Simulation summary

| Compound | Space group | Theory | Remark | Result |
|---|---|---|---|---|
| cubic AgTe3(310) surface | Im-3m | DFT (r2SCAN) | perhaps lowered by a distortion | E_surf 0.22 J/m^2 |
| YNiO3 | Pnma | Meep, on r2SCAN with the gap of HSE06 | - | wire-grid extinction ratio (ER) at λ = 365 nm 10.5 dB; 365 nm transmittance as a wire-grid polarizer 60 % |